{"compound": "LaPt2Al3(10-10)", "space_group": "P6/mmm", "method": "the study of adsorption in HSE06+D4 (starting from r2SCAN's structures)", "energy of adsorption of hydrogen from D4-corrected HSE06 [eV]": -0.87, "CO adsorption energy (HSE06+D4) [eV]": -1.19, "ΔΔE_ads(H − CO) with the D4-corrected HSE06 hybrid functional [eV]": 0.32}
{"compound": "Zr5Sb3S(11-22)", "space_group": "P63/mcm", "method": "the study of adsorption in HSE06+D4 (starting from r2SCAN's structures)", "energy of adsorption of hydrogen from D4-corrected HSE06 [eV]": -1.10, "energy of adsorption of nitrogen from D4-corrected HSE06 [eV]": -2.34, "E_ads(H) − E_ads(N) (HSE06+D4) [eV]": 1.24}